Compound, Symmetry, System, Functional, Result
rhombohedral Mo₂Cr₃Fe, R3̄m, "+3% strain along [112̄0], no Poisson relaxation", OFR2, "density of states within about 0.2 eV of the Fermi level 1.498 states/eV per atom; energy relative to the unstrained cell 13.88 meV/atom; uniaxial stress, positive in tension 11.71 GPa"
hexagonal Ti₃ZnC, P6₃/mmc, -, HSE06 hybrid DFT, density of states within about 0.2 eV of the Fermi level 0.490 states/eV per atom
orthorhombic Si₃CSn₂, Imm2, "(100) biaxial strain, ε = -1.5%", r2SCAN meta-GGA, "density of states within about 0.2 eV of the Fermi level 0.098 states/eV per atom; energy relative to the unstrained cell 5.443 meV/atom; mean in-plane stress, positive in tension -2.976 GPa"
cubic Ag₄LaY, F4̄3m, -, mBEEF, density of states within about 0.2 eV of the Fermi level 0.923 states/eV per atom
tetragonal CaZrCu₂, P4/mmm, -, HSEsol, density of states within about 0.2 eV of the Fermi level 0.822 states/eV per atom
Pd3Ni3Ge2Si, P-62m, -, HSE06 hybrid DFT, density of states within about 0.2 eV of the Fermi level 0.199 states/eV per atom
trigonal PtPbBiO₆, P312, "(0001) biaxial strain, ε = +1.2%", HSE06 hybrid DFT, "density of states within about 0.2 eV of the Fermi level 0.278 states/eV per atom; energy relative to the unstrained cell 3.072 meV/atom; mean in-plane stress, positive in tension 2.997 GPa"
rhombohedral Cu₂Ga₂O₅, R3m, -, DFT (PBEsol), density of states within about 0.2 eV of the Fermi level 0.667 states/eV per atom; spin polarisation near the Fermi level -50.99 %; largest spin moment on one atom 0.584 μB
Ti4Ru3Cu, Pmmm, -, r²SCAN+D3(BJ)-ATM+SOC, density of states within about 0.2 eV of the Fermi level 0.601 states/eV per atom
tetragonal CuNiZn₂, P4/mmm, -, SOGGA, density of states within about 0.2 eV of the Fermi level 0.430 states/eV per atom; mean Fermi velocity 6.442 10⁵ m/s
tetragonal CaAg₅Ga, I4̄m2, -, BEEF-vdW, density of states within about 0.2 eV of the Fermi level 0.364 states/eV per atom
alpha-ThSi2-type LaSi2, I41/amd, -, r2SCAN meta-GGA, "density of states within about 0.2 eV of the Fermi level 0.423 states/eV per atom; Drude plasma energy (mean over directions) 4.971 eV; Drude plasma energy (in the basal plane) 5.089 eV; Drude plasma energy (along c) 4.726 eV; resistivity times mean free path, ρλ (mean over directions) 14.63 10⁻¹⁶ Ω m²; resistivity times mean free path, ρλ (in the basal plane) 13.97 10⁻¹⁶ Ω m²"
YTiPt, P4/nmm, -, DFT (PBEsol), density of states within about 0.2 eV of the Fermi level 1.044 states/eV per atom; shear modulus (Hill average) 33.79 GPa; Young's modulus (Hill average) 92.15 GPa; elastic constant C11 158.8 GPa; elastic constant C12 80.73 GPa; elastic constant C13 91.58 GPa
A15 V₃Ir, -, "ε_[001] = +3%, uniaxial", BEEF-vdW, "density of states within about 0.2 eV of the Fermi level 0.706 states/eV per atom; energy relative to the unstrained cell 13.96 meV/atom; uniaxial stress, positive in tension 10.81 GPa"
tetragonal Li₂BaSbP, I4mm, at the lattice parameters of Li₂BaAsP, DFT-LDA, density of states within about 0.2 eV of the Fermi level 0.119 states/eV per atom
rocksalt InP, Fm3̄m, "(110) biaxial strain, ε = -0.5%", SCAN, density of states within about 0.2 eV of the Fermi level 0.503 states/eV per atom; mean Fermi velocity 7.260 10⁵ m/s